DFT results

crystal	symmetry	case	theory	remark	result
LaBa3	#123	-	TPSS	-	mean Fermi speed 2.566 10⁵ m/s
PdNi2Zn	P4/mmm	-	DFT-PBEsol	doubtful	mean Fermi speed 2.813 10⁵ m/s
ZnPtSrBa	#160	-	vdW-DF3-opt1	doubtful	mean Fermi speed 2.960 10⁵ m/s
GaCoLa2	#160	-	DFT-HSE06	-	mean Fermi speed 2.237 10⁵ m/s
MnAuS2	#166	at the lattice parameters of AuCoS2	DFT-r2SCAN	-	mean Fermi speed 2.078 10⁵ m/s; spin polarization near the Fermi level -66.84 %; maximum site-projected spin moment 2.051 μ_B
Pt2InZn	Pmmm	-	DFT-PBEsol	doubtful	mean Fermi speed 8.645 10⁵ m/s
NiAs-type TiSe	P63/mmc	+1% biaxial strain in the (11-20) plane	DFT-PBEsol	doubtful	mean Fermi speed 2.449 10⁵ m/s
VTaNbIr	F-43m	on the lattice of TiTaNbIr	DFT-r2SCAN	doubtful	mean Fermi speed 2.328 10⁵ m/s
InNbTa2	#123	at the lattice parameters of Zr2NbIn	OFR2	doubtful	mean Fermi speed 3.342 10⁵ m/s
Ta2MoZn	P4/mmm	-	DFT-r2SCAN	doubtful	mean Fermi speed 3.849 10⁵ m/s
Zr2MoPd	Fm-3m	-	MS2	doubtful	mean Fermi speed 4.335 10⁵ m/s
SnAu2	#139	-	AM05	doubtful	mean Fermi speed 10.94 10⁵ m/s
ScZrRh2	P4/mmm	-	DFT-PBEsol	doubtful	mean Fermi speed 3.761 10⁵ m/s
GaInSb2	#10	at the lattice parameters of InAuSb2	PBEsol+D3	doubtful	mean Fermi speed 8.574 10⁵ m/s
AuIr3	#65	at the lattice parameters of Pt3Au	optB88-vdW	doubtful	mean Fermi speed 3.029 10⁵ m/s
SnAuSb2	#65	at 2 GPa	DFT (LDA)	-	mean Fermi speed 9.672 10⁵ m/s
IrGe2	#225	-	DFT-HSE06	doubtful	mean Fermi speed 8.237 10⁵ m/s
GaCuNi2	#123	-	LDA (VWN)	doubtful	mean Fermi speed 3.816 10⁵ m/s
GaWTaTi	#216	at the lattice parameters of TiTaWAl	DFT-PBEsol	doubtful	mean Fermi speed 2.043 10⁵ m/s
BiPb2Sr	#123	-	DFT-PBEsol	doubtful	mean Fermi speed 6.284 10⁵ m/s
Ga2CdZr	#123	-	DFT-HSE06	doubtful	mean Fermi speed 8.308 10⁵ m/s
Ca2AgGa	P4/mmm	-	DFT (LDA)	doubtful	mean Fermi speed 5.530 10⁵ m/s
Al2In	#139	-	DFT-r2SCAN	doubtful	mean Fermi speed 12.13 10⁵ m/s
AuHf	#129	at the lattice parameters of TaAu	MS-B86bl	doubtful	mean Fermi speed 4.019 10⁵ m/s
CdZn2Ga	P4/mmm	on the lattice of AuZn2Ga	r2SCAN+SOC	doubtful	mean Fermi speed 14.05 10⁵ m/s
MoGeO2	#166	-	DFT-r2SCAN	-	mean Fermi speed 6.541 10⁵ m/s
AlInTaHf	#99	-	DFT-r2SCAN	doubtful	mean Fermi speed 4.652 10⁵ m/s; intraband plasma energy for polarisation parallel to the c axis 3.623 eV; (ρλ)_c 24.87 10⁻¹⁶ Ω m²
Sc2MgZn	P4/mmm	-	DFT-PBEsol	doubtful	mean Fermi speed 1.998 10⁵ m/s
trigonal BaSi2	-	at 2 GPa	HSE03	doubtful	mean Fermi speed 6.174 10⁵ m/s
Sc2ZrIn	Pmmm	-	DFT (LDA)	-	mean Fermi speed 2.409 10⁵ m/s
Zn2RhBa	#166	-	DFT-PBEsol	doubtful	mean Fermi speed 3.850 10⁵ m/s
Cu2W	#191	at the lattice parameters of TiCu2	DFT-PBEsol	doubtful	mean Fermi speed 2.752 10⁵ m/s; isotropically averaged Drude plasma energy 4.858 eV; intraband plasma energy for polarisation parallel to the c axis 6.041 eV